First-principles data

crystal & case & method & remark & result \\
\hline
unsupported 5-cation-layer (111) slab cleaved from ferroelectric o-ZrO$_{2}$ (Pca21) & c-axis polarization, 1 HCl added to each side of the slab, in-plane cell area 46 Å² & PBEsol on r2SCAN+rVV10 geometries & not checked against measurements; includes the effect of the field from its faces' net charge; it may have no barrier to the lower form; only metastable & surface excess energy per unit area relative to the parent crystal and gaseous HCl at 0 K, averaged over both sides 0.749 J/m²; formation energy relative to monoclinic P21/c bulk and gas-phase HCl at 0 K 266.2 meV per cation; integral adsorption energy per HCl, starting from the uncovered film (negative for exothermic uptake) -1.549 eV \\
unsupported 6-cation-layer (001) slab cleaved from ferroelectric o-HfO$_{2}$ (Pca21) & c as the polar axis, each termination takes up 1 HCl per cell of area 26 Å², terminations named for their as-cleaved polarity & r2SCAN+rVV10 & not checked against measurements; the film left that phase as it relaxed, and what it became depends on the search & surface excess energy per unit area relative to the parent crystal and gaseous HCl at 0 K, averaged over both sides 0.533 J/m²; formation energy relative to monoclinic P21/c bulk and gas-phase HCl at 0 K 190.2 meV per cation \\
freestanding (100)-oriented tetragonal Hf$_{0.5}$Zr$_{0.5}$O$_{2}$ (P42/nmc) thin film with a thickness of 8 cation layers & indexed using lattice parameters 3.6, 3.6 and 5.2 Å, Hf planes alternating with Zr planes, 1 O-to-NH exchange(s) per 37 Å² on each of the two surfaces & r2SCAN on r2SCAN+rVV10 geometries & not checked against measurements; the film left that phase as it relaxed, and what it became depends on the search & surface excess energy per unit area, averaged over the top and bottom surfaces and referenced to the crystal and free NH$_{3}$ and H$_{2}$O at 0 K 1.854 J/m²; energy above the monoclinic bulk (space group P21/c), with NH$_{3}$ and H$_{2}$O referenced to the free molecules at 0 K 650.3 meV per cation \\